First-principles data

| formula | space group | method | result |
|---|---|---|---|
| Ag4Se | P21/c | r2SCAN+rVV10 | formation energy 0.0 eV per atom |
| LaPtNbO6 | Pc | DFT-r2SCAN | volume 13 Å³ per atom |